{"compound": "H-terminated Ge(111) (one H per top Ge atom) with 3.2 HCl per nm² adsorbed", "system": "surface unit cell of 1.25 nm²", "method": "r²SCAN+rVV10", "remark": "a rebuilt layer, which a real surface needn't reach; this method missed its lab check on level shifts", "surface-modification-induced change in vacuum level relative to the electrostatic potential at the slab center [eV]": 0.53}
{"compound": "shorted MIM capacitor with a wurtzite Al0.67Sc0.33N(0001) dielectric and Mo(110) electrodes", "system": "8 cation planes thick, ordered alloy with zigzag chains of the rarer cation, bcc Mo strained to fit the film, abrupt single-domain model, with Hf in place of all the outermost cations at its top interface, polarized toward the top interface, planes counted from the interface that the polarization points away from", "method": "r²SCAN+rVV10", "remark": "not checked against measurements", "out-of-plane polar cation–anion displacement in cation layer 7 [Å]": 0.50, "out-of-plane polar cation–anion displacement in cation layer 8 [Å]": 0.90}
{"compound": "bare Si0.5Ge0.5(001)-2×1", "system": "band of the symmetric B-H stretch of BH2 bonded to Si (one mode per cell) at the reacting site after the step BH3(g) → BH2* + H* (at the two atoms of one dimer (bare Si and bare Si)), 2.5 nm² supercell", "method": "rev-vdW-DF2", "remark": "the product may have lower forms", "harmonic vibrational wavenumber ν̃ [cm-1]": 2493}
{"compound": "SiO2/Si(001)", "system": "Si atom (bonded to 1 O at 1.69 Å and 3 Si at 2.35 to 2.36 Å; 1.8 Å from the defect's centre; 0.7 Å into the Si from the interface) at a regular Si-Si bond with added H (charge -1; 0.3 Å into the amorphous SiO2 from the interface) in a stack", "method": "PBEsol ΔSCF on HSE06 geometries", "remark": "atoms' shifts narrowly missed their lab check; one small model of the interface; the passivant doesn't stay bonded at the defect; the frozen core made Si's shifts 12% too large in test molecules", "Si 2p BE shift (zero at the mean line inside defect-free Si) [eV]": 0.55, "initial-state term of the Si 2p XPS chemical shift, measured from the mean peak position within the Si layer of the defect-free model [eV]": 0.13, "Si 2p XPS shift, screening part (ref. average peak position inside defect-free silicon) [eV]": 0.42}
{"compound": "the aqueous oxidation of the Si-H bond of Si(SiH3)3-H (a cluster model of silicon) by HO2⁻", "system": "no further explicit waters, etchant at 1 mol/L, multistep oxidation", "method": "ωB97M-V/C-PCM//B3LYP-D4", "remark": "this method missed its lab check; with so few waters the separated reactants lie too high, so the etchant seems too reactive", "ΔG of the reactant complex vs. separated reactants (25 °C) [kJ mol⁻¹]": 30.0, "G_rel of the intermediate (adduct, 25 °C, separated reactants as reference) [kJ mol⁻¹]": -35.5, "ΔG of the product complex vs. separated reactants (25 °C) [kJ mol⁻¹]": -436.4}
{"compound": "wurtzite AlN", "system": "Y–vacancy defect pair (Y_Al–V_N), charge -2, spin 1/2, about Cs symmetry, nucleus: N with 4 Al at 1.88 to 1.90 Å, 6.43 Å from the atom with the most spin, mean of 2 alike", "method": "HSE06", "site-projected net spin of p character (PAW sphere) [electrons]": 0.002}
{"compound": "cubic Y2O3", "space_group": "Ia-3", "system": "F–H defect pair (F_O–H_i), charge -1, spin 1/2, about C1 symmetry, nucleus: Y with 6 O at 2.24 to 2.38 Å, 3.66 Å from the atom with the most spin", "method": "DD-PBE0 on HSE06 geometries", "remark": "hardly checked against measurements for such a metal; the orbital term is left out, and may be large; the isotropic part lacks core polarization", "⁸⁹Y isotropic hyperfine coupling constant [MHz]": -24.0, "axial component b of the ⁸⁹Y hyperfine tensor (where A∥ = a + 2b) [MHz]": -3.15}
{"compound": "4H-SiC", "system": "Cl–Mg defect pair (Cl_C–Mg_Si), 4H polytype, charge +1, Cs symmetry, local vibrational mode: the only one, mostly of atoms other than the defect's Mg", "method": "r2SCAN", "remark": "the structure may be metastable in r2SCAN; may lie within the host's longitudinal optical band", "fraction of the mode's kinetic energy on a C atom 2.01 Å from the defect's Mg atom (larger fraction of 2 such atoms)": 0.23, "squared amplitude of the normalised mass-weighted eigenvector on a C atom 2.01 Å from the defect Mg, smaller of 2 such values": 0.23}
{"compound": "bare θ-TaN(0001), ending in Ta", "system": "surface Ta atom (bonded to 3 N, and to F of the adsorbate; 0.1 Å above the adsorbate-free surface's top heavy atom; one of 5 alike) beside reacted MoF6 (split into F4Mo (on Ta) and 2 × F (on Ta)), adsorbed at an areal density of 1.12/nm²", "method": "r²SCAN+rVV10", "remark": "the surface is metastable, as it has a lower form; other products may be lower", "minimum Ta–N bond length [Å]": 2.27, "longest Ta-N bond distance [Å]": 2.30, "substrate–adsorbate bond distance d(Ta–F) [Å]": 2.05}
{"compound": "wurtzite GaN", "space_group": "P63mc", "system": "Ta interstitial (Ta_i), net spin moment: 0 μB for charge +3, 1 μB for charge +2", "method": "DD-r²SCAN", "remark": "the same atoms are lower as another defect; from an extrapolated curve; such barriers missed their lab check, and real ones can be far lower", "classical barrier for electron capture at charge state +3 (configuration-coordinate diagram) [eV]": 0.22}
{"compound": "diamond cubic Si", "space_group": "Fd-3m", "system": "substitutional Rh impurity (Rh_Si), 1 × 10²⁰ cm⁻³ neutral defects, each with 1 unpaired spin", "method": "r²SCAN + T-matrix and Boltzmann transport", "remark": "this method missed its lab check; leaves out scattering by the defect's spin or reorientation; rough, as its electronic state depends on the k-points", "mode-averaged phonon-defect scattering rate at ν = 1 THz [ns⁻¹]": 3.2, "mode-averaged phonon-defect scattering rate at ν = 1.5 THz [ns⁻¹]": 68, "mode-averaged phonon-defect scattering rate at ν = 2 THz [ns⁻¹]": 500, "mode-averaged phonon-defect scattering rate at ν = 3 THz [ns⁻¹]": 200, "mode-averaged phonon-defect scattering rate at ν = 4 THz [ns⁻¹]": 130, "mode-averaged phonon-defect scattering rate at ν = 6 THz [ns⁻¹]": 110}
{"compound": "wurtzite AlN co-doped with Mg (25% of cation sites) and Ge (25% of cation sites)", "system": "cell relaxed to zero stress, single Al24Mg12Ge12N48 SQS, all units switched together via the layered hexagonal phase", "method": "r²SCAN+rVV10", "remark": "not checked against measurements", "ΔEsw (switching barrier) [meV per formula unit]": 265.3, "reaction energy of polarization switching, E_final − E_initial, without dopant rearrangement [meV per formula unit]": 13.2, "½ΔP on switching, c-axis component [μC cm⁻²]": 130.6}